Calculated properties

[PBE+D3(BJ)] W4Se5Te3 (P3m1), [1-100] axis strained uniaxially by -1% (remark: doubtful): mean electron effective mass = 0.44 electron masses